Simulation summary

Q: What does HSE06 give for monoclinic AgAu2F8 in C2?
A: The maximum absolute site-projected moment within Ag spheres is 0.63 Bohr magnetons.

Q: What does r²SCAN give for rhombohedral MgY3Zn8 in R3m?
A: The average Bader volume of Y is 16.8 Å³, the average Bader volume of Mg is 7.5 Å³ and the average Bader volume of Zn is 20.2 Å³.

Q: What does r2SCAN+rVV10 give for tetragonal Se2Zr3 in I4/mmm?
A: The absorption cross section per unit volume of a small sphere in water from 400 to 700 nm is 15 μm²/μm³ and the absorption cross section per unit volume of a small sphere in water from 700 to 1350 nm is 5.3 μm²/μm³.

Q: What does r²SCAN give for hexagonal AuSnY in P6_3mc?
A: The ρ × λ (worst axis) is 187 ×10⁻¹⁶ Ω m².